At the r2SCAN level, a substitutional Mn impurity at the Cu site in BaCuSi (P-6m2, no. 187) (substituted fraction x = 1/12) shows a substitutional energy of 0.1 eV.

At the PBEsol level, the neutral Sb vacancy in AuSb (Fm-3m, no. 225) (32-atom supercell) shows an average nearest-neighbor outward relaxation at the defect site of -0.029 Å and a maximum change in position of a host atom of 0.056 Å.

At the r2SCAN level, AlCFeNi2 (P4/mmm, no. 123) (remark: doubtful) shows a stiffness matrix element C44 of 71.56 GPa, a polycrystalline Poisson's ratio ν (Hill average) of 0.296, an isotropic aggregate VP of 6.972 km s⁻¹, a shear sound speed (polycrystalline) of 3.753 km s⁻¹ and a Debye temperature (elastic) of 568.0 K.

At the PBEsol level, a substitutional Ru impurity at the In site (11-fold site) in In3Ni2 (P-3m1, no. 164) (substituted fraction x = 1/18) shows a substitutional energy of 1.7 eV.

According to PBEsol, a substitutional Ca impurity at the Mg site in Ga3Mg3Pd2Rh (P-62m, no. 189) (substituted fraction x = 1/9) (remark: doubtful: it relaxed to a cell whose proportions differ from the given one's by over 8%) has an average DOS within approximately ±0.4 eV of the Fermi level of 0.401 states/eV per atom.

At the mBEEF level, Si3Ta5 (Fmmm, no. 69) shows an average DOS within approximately ±0.4 eV of the Fermi level of 0.350 states/eV per atom.

At the HSE06 level, a (10-10)-oriented CoGaY surface (P-62m, no. 189) (thickness t = 6.0 Å) (remark: doubtful: it includes the strain energy of another functional's geometry) shows a surface energy γ of 1.5 J m⁻².

At the PET-OMat-S (machine-learned potential) level, a neutral Sn vacancy (8-fold site) in Sr2AgSn5 (I4mm) (32-atom cell, from the pure elements) shows a defect formation energy of 0.8 eV.

According to r2SCAN, Ag substituting for Y in beta-Y2Si2O7 (C2/m) (1 in 6) has a substitutional energy of 11.5 eV.

At the HSE06 level, a (001) film of CsHg2GaSe4 (about 9 Å thick (on the ordered crystal's own axes), with Cu for the outermost Hg) (remark: doubtful: a missing or small moment may come from starting with too little spin, or none) shows a net magnetic moment μ of 0.0 μ_B/atom.

At the r2SCAN level, a (0 1 0)-oriented Co4Ni3Pd surface (C2/m, no. 12) (thickness t = 3.8 Å) shows an average DOS within approximately ±0.2 eV of the Fermi level of 0.757 states/eV per atom and a maximum site-projected spin moment of 2.146 Bohr magnetons.

At the r2SCAN level, AlAs2GaIn2P2 (C2, no. 5) shows a mean atomic volume of 24 Å³/atom.

At the evGW0@r²SCAN level, a substitutional Sn impurity at the Pb site in F6MgPb (R-3, no. 148) (substituted fraction x = 1/4) shows a calculated widest DOS gap near the Fermi level EF of 7.686 eV and a calculated HOMO-LUMO gap of 7.686 eV.

At the r2SCAN level, Mg2Pd2Ag3Au9 (C2) shows a formation enthalpy of -0.3 eV per atom.

According to DSH, CdMg3S8Zn4 (P3m1, no. 156) has a calculated widest DOS gap near the Fermi level EF of 3.636 eV and a calculated HOMO-LUMO gap of 3.636 eV.

According to r²SCAN+rVV10, Bi substituting for V in VS2 (P63mc) (1 in 8) has an average DOS within approximately ±0.4 eV of the Fermi level of 0.481 states/eV per atom, a spin polarisation near the Fermi level of 75.03 %, a net spin magnetic moment per cell of 7.49 Bohr magnetons and a maximum site-projected spin moment of 1.301 Bohr magnetons.

According to PBEsol, BrNdS (P2_1/c, no. 14) has a maximum site-projected spin moment of 3.028 Bohr magnetons.

According to HSE06, AuLaSiZn2 (C2, no. 5) has an average DOS within approximately ±0.4 eV of the Fermi level of 0.293 states/eV per atom.

At the HSE06 level, a (1 1 0)-oriented AgAu2InMg2Y3 surface (Amm2, no. 38) (thickness t = 5.8 Å) shows a calculated band-gap energy of 0.0 eV.

At the r2SCAN level, Hf2Sb (I4/mmm, no. 139) shows an average DOS within approximately ±0.2 eV of the Fermi level of 0.790 states/eV per atom and a mean Fermi velocity ⟨vF⟩ of 3.154 10⁵ m/s.

At the r2SCAN level, a substitutional Hg impurity at the Al site (next to 1 Al and 4 Au) in Al6Au2Ba2Si3 (I4mm, no. 107) (substituted fraction x = 1/12) shows a unit-cell parameter a of 4.463 Å, a c of 27.44 Å, a mean distance between the dopant and its 5 nearest neighbours of 2.832 Å and a volume change per atom of 1.197 %.

According to HSE06, the neutral Ge vacancy (site 1 of 3) in ordered Sn0.4Ge0.6 (C2/m, no. 12) (supercell of 30 atoms, under germanium-rich conditions) (remark: doubtful: it includes the strain energy of another functional's geometry) has a defect formation energy of 2.0 eV.

According to PBEsol, Ca2SnTe3 (Immm) (remark: doubtful) has a hole conductivity effective mass (directional harmonic mean) of 0.299 m_0.

At the PBEsol level, a substitutional Fe impurity at the Mo site in A15 GeMo3 (substituted fraction x = 1/24) shows an average DOS within approximately ±0.4 eV of the Fermi level of 0.548 states/eV per atom, a spin polarisation near the Fermi level of 3.02 %, a net spin magnetic moment per cell of 1.979 Bohr magnetons and a maximum site-projected spin moment of 1.794 Bohr magnetons.

According to PBEsol, CClGd2 (R-3m, no. 166) has a net magnetic moment μ of 3.5 μ_B/atom.

According to r²SCAN+rVV10, a sheet of Lu2PbCl2 (R-3m) (2 layers) has a cleavage energy Ecl of 0.2 J m⁻².

At the rev-vdW-DF2 level, an isolated sheet of Mo2S2SeTe (Cm, no. 8) (2-layer stack) (remark: doubtful) shows an electron affinity (EA) of 5.0 eV.

According to r2SCAN, a (1 1 0)-oriented Ba8Ga2Zn surface (C2/m, no. 12) (thickness t = 5.5 Å) has a surface energy γ of 0.3 J m⁻².

At the AM05 level, a substitutional Ag impurity at the Al site in MAX-phase AlNTi2 (25% Ag-doped) shows an average DOS within approximately ±0.4 eV of the Fermi level of 0.482 states/eV per atom.

According to PET-OMat-S (machine-learned potential), inverse Heusler AlCoFe2 has an isotropic aggregate VP of 6.553 km s⁻¹, a shear sound speed (polycrystalline) of 3.562 km s⁻¹ and a Debye temperature (elastic) of 524.8 K.

According to TM, a substitutional Y impurity at the Zr site in C15 Co2Zr (Fd-3m, no. 227) (substituted fraction x = 1/8) has an average DOS within approximately ±0.4 eV of the Fermi level of 1.269 states/eV per atom.

According to BEEF-vdW, a substitutional P impurity at the S site (next to 4 Cd) in CdHgSSe (P3m1, no. 156) (substituted fraction x = 1/9) (remark: doubtful: it includes the strain energy of another functional's geometry) has a substitutional energy of 2.3 eV.